Computed values

* aniline adsorbed on β-Si3N4(0001) with 6.0 OH and 6.0 NH per nm², coverage 0.67 per nm², intact: r²SCAN+rVV10 (remark: the surface is metastable, as it has a lower form) slab deformation energy 0.15 eV, deformation energy of the adsorbate 0.01 eV, interaction energy of the deformed adsorbate and surface -0.94 eV, nonlocal dispersion contribution to the adsorption energy -0.33 eV
* bixbyite In2O3 (Ia-3), S on O's site, net spin 1 μB at charge +1 and 0 μB at charge 0: DD-r²SCAN + one-dimensional multiphonon theory with HSE06 coupling (remark: one charge is never the lowest (negative U); other routes probably dominate; such values missed their lab check badly, and real capture can be far faster) electron capture cross section by direct multiphonon emission at 300 K for the defect in charge state +1 1.8e-15 cm²
* an O vacancy near the interface of Al2O3 on Ge(001), 0.4 Å into the amorphous Al2O3 from interface 1, the upper (001) face of Ge against Al2O3, total charge +1, reaction: H in the O vacancy → the vacancy + H on a nearby anion: HISS (remark: one path at one site in one model; an end point may not be fully relaxed; may include a change elsewhere in the stack; the path dips below its end; the products have a lower arrangement; not checked against measurements) EFS − EIS 1.05 eV
* amorphous SiO2 with 4.1 OH per nm², reaction O-H* + O-Zr(NEtMe)3* → (O)2Zr(NEtMe)2* + HNEtMe (later ligand exchange; following O-H* + Zr(NEtMe)4 → O-Zr(NEtMe)3* + HNEtMe; the grafted Zr is bonded to one O of the surface), 1.45 nm² cell: ωB97M-V//r²SCAN+rVV10 (remark: r2SCAN+rVV10 missed its lab check on barriers; may be largely strain; one patch of a glass that a learned potential made) activation energy Ea 0.29 eV, reverse activation energy from the adsorbed products 1.14 eV, overall kinetic barrier for reaction and desorption (largest cumulative climb between any state and a later one) 0.78 eV
* amorphous phase of InGaZnO4 (3 K/ps quench), Ga atom (neighbours O at 1.84, 1.84, 1.86 and 1.90 Å; nearest metal Zn at 3.08 Å; 3.13 Å from the defect) at an O vacancy (charge +2; the missing O was bonded to 1 Ga and 2 Zn; nearest metals Ga at 2.0 Å, Zn at 2.1 Å, Zn at 2.7 Å, Ga at 3.1 Å and Ga at 3.1 Å): LAK ΔSCF on r²SCAN geometries (remark: not checked against measurements; a learned potential made the glass; the structure isn't a minimum in HSE06; includes a lasting rearrangement of the glass; without the cell's charged background, about 0.2 eV higher per unit of positive charge) gallium 2p core-level binding energy minus its mean value in the film without defects -0.44 eV
* mono-F-terminated Si(100)-(2×1) (one F bonded to each dimer atom), etch step (*Ge)SiF3 → *GeF + SiF2(g) (SiF2 leaving; once the site has reacted with 2 F2; Ge in place of two of the site's Si neighbours), 1.18 nm² cell: HSE06-D3(BJ)//r²SCAN+rVV10 with a ωB97M-V cluster correction (remark: r2SCAN+rVV10 missed its lab check on barriers; other bonds change too; the products lie above the transition state; the saddle covers only part of the step) overall barrier height with desorption, max(Ej − Ei) for state j after state i 3.18 eV
* bare Ta(110), C atom (in C2H5O; bonded to 2 H, O and C) of reacted EtOH (split into C2H5O (on Ta) and H (on Ta)), coverage 0.81 per nm²: PBEsol ΔSCF on r²SCAN+rVV10 geometries (remark: not checked against measurements; other products may be lower) core-level C 1s binding-energy shift (relative to C bonded to 2 H, O and C in gaseous EtOH, after adding the adsorbate-free surface's work function) -1.20 eV
* amorphous InGaZnO_x (In/Ga/Zn molar ratio 1/3/2), In atom (with a share of the trapped electrons; neighbours O at 2.08, 2.15, 2.25 and 2.36 Å; nearest metal In at 2.91 Å; 1.89 Å from the defect) at an O vacancy (charge 0; the missing O was bonded to 2 In, 1 Ga and 1 Zn; nearest metals In at 1.8 Å, In at 1.9 Å, Ga at 2.2 Å, Zn at 2.5 Å and Ga at 3.6 Å): LAK ΔSCF on r²SCAN geometries (remark: not checked against measurements; a learned potential made the glass) indium 3d core-level binding energy minus its mean value in the film without defects -0.39 eV
* hydrogenated amorphous silicon carbonitride (SiCN:H) with 39% H (modelled as Si36N22C28H54), reaction Si-C + HF → Si-F + H-C of one molecule with one Si-C bond, at one 1.92 Å bond picked for a low transition state, with the attacked Si bonded to 2 N and 2 C, and the leaving C to 1 H and 3 Si at angles of 93°, 102° and 146° to the bond: rev-vdW-DF2 on r²SCAN+rVV10 geometries (remark: not checked against measurements; the glass is a bond-switching model) pre-reaction complex (PRC) formation energy from the free gas molecule and the empty glass host -0.32 eV
* boron-doped wurtzite AlN (8.33% of cation sites) with dopants only in alternate basal planes, stress-free, Al44B4N48 cell: hybrid DFT (HSE06) (remark: not checked against measurements) unit-cell dimension a 3.062 Å, c-axis length 4.898 Å
* free pair of neutral oxygen and cadmium atoms, lowest electronic state found, head-on collision, by centre-of-mass energy: scalar-relativistic LDA (remark: not checked against measurements) r_min(E = 1 eV) 1.493 Å, r_min(E = 3 eV) 1.425 Å, r_min(E = 10 eV) 1.287 Å, r_min(E = 30 eV) 1.106 Å, r_min(E = 100 eV) 0.871 Å, r_min(E = 300 eV) 0.660 Å
* AlMe2Cl adsorbed on bare amorphous Al2O3, coverage 0.90 per nm², intact: RPBE-D3//r²SCAN+rVV10 (remark: not checked against measurements; one small patch, and a learned potential made the glass; counts from the monomer, though the vapour can be largely dimers; at best metastable, as a reacted form is lower in r2SCAN+rVV10) adsorption energy (negative if bound) -2.46 eV
* gas-phase ion-pair formation e⁻ + AlCl(OiPr) → Al(OiPr)⁺ + Cl⁻ + e⁻: B2GP-PLYP-D3(BJ)//ωB97X-D3(BJ) (remark: not checked against measurements) thermochemical threshold at 0 K 7.91 eV
* clean (111) surface of rhodium, reacted RuO4 (split into O3Ru (on Rh) and O (on Rh)), coverage 1.01 per nm²: r²SCAN on r²SCAN+rVV10 geometries (remark: other products may be lower) Φ (with adsorbate) 5.70 eV
* reaction 2 Al(CH3)3(g) + MoO2F2(g) → Mo(s) + 2 AlF(g) + 2 CO(g) + 3 H2(g) + 4 CH3(g): ωB97M(2) with measured sublimation enthalpies (remark: the same calculation in ωB97M-V missed its lab check) ΔH(298 K) of reaction 9.98 eV
* a free-standing (010) film of 5 cation layers cut from non-polar orthorhombic (Pbcn) HfO2, indexed on a 4.9 × 5.7 × 5.2 Å cell, bare: r²SCAN+rVV10 (remark: not checked against measurements) avg. bond length of surface O (CN = 2) 2.01 Å, Bader partial charge averaged over surface oxygen atoms bridging 2 cations -1.28 e, avg. bond length of surface O (CN = 3) 2.07 Å, Bader partial charge averaged over surface oxygen atoms bridging 3 cations -1.31 e